- trigonal Zr3S3Se2Te (#156): rVV10 elastic constant C33 43.41 GPa, elastic constant C44 10.25 GPa, Poisson's ratio (Hill average) 0.249
- rhombohedral InCoF6 (#148), Pb substitutional on In, on 1 of 4 sublattice sites: DFT-PBEsol density of states within about 0.4 eV of the Fermi level 0.458 states/eV per atom, spin polarisation near the Fermi level -98.26 %, net spin moment of the cell 15 μB, largest spin moment on one atom 3.051 μB
- Sc3Rh2PdGa3 (P-62m), (10-10) surface, 18.6 Å film: vdW-DF2 (remark: doubtful) density of states within about 0.2 eV of the Fermi level 0.702 states/eV per atom
- monoclinic Na2CrF4 (#14), (010) surface, 9.4 Å thick film: vdW-DF-C09 electron affinity 1.5 eV
- orthorhombic PtSi (Pnma), (001) surface, 5.9 Å film: DFT-PBEsol work function 4.7 eV [expt.: PtSi (Pnma): work function = 4.97 eV]
- Cu2SiSeTe2 (Cmc21): DFT-PBEsol lowest optical phonon at the zone centre (negative if imaginary) 39.84 cm⁻¹
- tetragonal Ga2AlNP2 (#119), (100) surface, 3.6 Å thick film: SOGGA electron affinity 4.1 eV
- triclinic ordered Ga0.7Al0.3 (#2), Sn substitutional on Ga (site 4 of 4), on 1 of 28 sublattice sites: DFT (LDA) (remark: doubtful: it includes the strain energy of another functional's geometry) substitution energy 0.2 eV
- Ca3Au4Sn (R-3m): MS0 density of states within about 0.4 eV of the Fermi level 0.376 states/eV per atom
- monoclinic CoNi2Cu2 (#5): EAM (force field) volume 11 Å³ per atom
- monoclinic YFeF6 (#12), nanosheet, 2 monolayers: rVV10 largest spin moment on one atom 3.998 μB
- rhombohedral TaNbW2C3 (#160), neutral vacant W site (3-fold site), supercell size: 28 atoms: PBEsol+DMFT largest lasting moment of a d shell in the paramagnet 0.042 μB, largest instantaneous moment of a d shell 1.694 μB
- HfTiS4 (P21): DFT-PBEsol formation energy -1.4 eV per atom
- tetragonal SrCuGa2Al (#119), Ni substitutional on Cu, on 1 of 5 sublattice sites: DFT-r2SCAN density of states within about 0.4 eV of the Fermi level 0.390 states/eV per atom
- tetragonal BaAu2Ga2 (#129), Al substitutional on Ga (4-fold site), on 1 of 16 sublattice sites: MACE-MPA-0 (machine-learned potential) substitution energy -0.1 eV
- tetragonal Zr3Fe2Cu (#123), (110) surface, 4.4 Å thick film: DFT-PBEsol surface energy 1.7 J/m²
- KBrF6 (R-3m), Na substituting for K, 1 in 8: DD-RSH-CAM calculated widest gap near the Fermi level 7.982 eV, calculated gap between filled and empty levels 7.982 eV
- hexagonal MoAl5 (#182), W substitutional on Al (site 3 of 3), on 1 of 30 sublattice sites: DFT-r2SCAN substitution energy 1.3 eV
- monoclinic Rh2Ni5Al7 (#10), neutral Rh on the Al site (site 4 of 4), 28 atoms per supercell, pure elements as reference: DFT-r2SCAN formation energy 2.2 eV
- CoIrRu16 (C2/m): DFT-r2SCAN density 12.80 g/cm³, mean distance to the nearest neighbour 2.646 Å, lattice constant a 8.858 Å, lattice constant b 8.011 Å, lattice constant c 7.554 Å, β of the conventional cell 115.3 °
- Hf2Zr2N3 (C2/m), (110) surface, 9.2 Å film: DFT-HSE06 density of states within about 0.2 eV of the Fermi level 0.423 states/eV per atom
- trigonal Pd2Cu7 (#162), (11-20) surface, 4.5 Å thick film: r²SCAN+SOC calculated band gap 0.0 eV
- Cd5S4Se (I-4): BEEF-vdW calculated band gap 1.1 eV
- trigonal SrSbAsO6 (#149), (11-20) surface, 7.7 Å thick film: DFT-HSE06 surface energy 1.1 J/m²